Calculated properties

When scandium platinum phosphide (ScPtP) (space group #187) is calculated with DFT (r2SCAN), the Sc-3d N(E$_{F}$) per eV per Sc atom is 0.59, the Pt-5d N(E$_{F}$) per eV per Pt atom is 0.17 and the P-3p N(E$_{F}$) per eV per P atom is 0.19.

We ran DFT (r2SCAN) on intermetallic Zr$_{12}$AlSn$_{3}$ (space group #123) (remark: metallic, and in good metals electrons carry most of the heat) and found that its B/G is 2.39, its longitudinal speed of sound is 4.83 km/s, its transverse speed of sound is 2.50 km/s, its mean sound speed is 2.80 km/s, its Debye characteristic temperature is 298 K and its κ$_{L}$,min is 0.70 W/(m·K).

We ran r²SCAN+rVV10 on potassium neptunium hafnium sulfide (K$_{3}$Np$_{3}$HfS$_{8}$) (space group #166) and found that its Np-site μ$_{spin}$ magnitude (incl. SOC) is 3.46 Bohr magnetons and its net μ$_{spin}$ (SOC) is 11.60 μB per formula unit.

We ran DFT (r2SCAN) on Cl$_{2}$Cs$_{2}$H$_{6}$O$_{6}$Te (space group #14) and found that its m$_{e}$* (DOS) is 0.87 m_e, its effective conduction band density of states (300 K) is 2e+19 cm⁻³, its energy distance from the lowest conduction band to the next is 0.33 eV, its effective hole mass is 14 m_e, its density of states effective mass of holes is 14 m_e and its hole effective density of states (Nv) at 300 K is 1.3e+21 cm⁻³.

When intermetallic Zr$_{4}$NiZn (space group #97) is calculated with DFT (r2SCAN), the unscreened Drude plasma frequency ħω_p is 3.32 eV, the minimum principal-axis bare plasma energy ħω_p,min is 3.09 eV, the lowest bulk plasmon energy is 16.48 eV, the negative of the ratio of the real to the imaginary part of the permittivity at 633 nm is 0.43, the solar absorptance of an opaque sample is 34 % and the visible light transmission (VLT) through a 10 nm film is 26 %.

We ran DFT (r2SCAN) on copper titanium antimonide (Cu$_{2}$TiSb) (space group #123) and found that its 5p-projected electron count per Sb site in the occupied bands is 3.8 and its centroid of the occupied Sb 5p PDOS (E$_{F}$ = 0) is -4.58 eV.

We ran DFT (r2SCAN) on intermetallic Au$_{4}$Sn$_{3}$Bi (space group #65) and found that its reflectance at a wavelength of 450 nm is 85 %, its reflectance at a wavelength of 550 nm is 81 %, its reflectance at a wavelength of 633 nm is 80 % and its reflectance at a wavelength of 650 nm is 80 %.

When intermetallic Ba$_{2}$Bi (space group #139) is calculated with r²SCAN+rVV10, the E$_{f}$ is -1.01 eV per atom.

When intermetallic Hf$_{12}$Al$_{3}$Sn (space group #123) is calculated with DFT (r2SCAN), the E$_{f}$ is -0.25 eV per atom.

We ran DFT (r2SCAN) on strontium gallium silicide (SrGaSi) (space group #47) and found that its Si–Si nearest-neighbor distance is 2.35 Å, its Ga–Si nearest-neighbor distance is 2.42 Å and its Sr–Ga nearest-neighbor distance is 3.37 Å.

When Sc2Hf5Zr4 (space group C2/m) is calculated with DFT (r2SCAN), the color coordinate L* is 78, the color coordinate a* is 2, the CIE b* is 7 and the CIE 1976 a,b chroma is 7.

We ran DFT (r2SCAN) on intermetallic MgIn$_{12}$Ga$_{6}$ (space group #148) and found that its average Bader volume of Mg is 9.8 Å^3, its average Bader volume of In is 27.6 Å^3 and its average Bader volume of Ga is 21.9 Å^3.